First-principles data

Cd4Al6O12S (I-43m), temperature: 300
functional: Boltzmann equation in r2SCAN
mean relative spectral width of the phonon modes at 300 K from Boltzmann transport theory at the r²SCAN level: 1.2 %

Fr2HfCl6 (Fm-3m), temperature: 300
functional: Boltzmann equation in r2SCAN
mean relative spectral width of the phonon modes at 300 K from Boltzmann transport theory at the r²SCAN level: 9.1 %